- FeInCaF$_6$ in P312, No. 149: r²SCANh largest local magnetic moment (spin contribution) 4.230 μ_B
- Mo3Co3Al2 in R32: HSE06 volume 13.0 A^3/atom